{"formula": "hexagonal Ti3GeC2", "sg": "P6_3/mmc", "xc": "r2SCAN", "density [g/cm³]": 5.42, "cohesive energy [eV/atom]": 6.47, "states at Fermi level [per eV per atom]": 0.326, "measured": "density = 5.55 g/cm³"}
{"formula": "orthorhombic La3Ni2Sn3", "sg": "Cmcm", "xc": "r²SCAN+rVV10", "magnetic moment [μB per atom]": 0.00}
{"formula": "HfVGe", "sg": "P4/nmm", "xc": "r²SCAN+rVV10", "remark": "the magnetic order is undecided", "magnetic moment [μB per atom]": 0.00}
{"formula": "Fe2CoPt5", "sg": "P4/mmm", "xc": "r2SCAN", "formation energy [eV per atom]": -0.29}
{"formula": "TiNi4P2", "sg": "P42/mnm", "xc": "r2SCAN", "shear modulus [GPa]": 78, "Young's modulus [GPa]": 208}
{"formula": "tetragonal CaSe3", "sg": "P-42_1m", "xc": "r2SCAN", "magnetic moment [μB per atom]": 0.00}
{"formula": "YSc2O4", "sg": "Cmmm", "xc": "r²SCAN+rVV10", "density [g/cm³]": 4.45, "energy above competing phases [meV/atom]": 344, "cohesive energy [eV/atom]": 6.84, "states at Fermi level [per eV per atom]": 0.23}
{"formula": "orthorhombic Mo3N2", "sg": "Immm", "xc": "r2SCAN", "bulk modulus [GPa]": 341}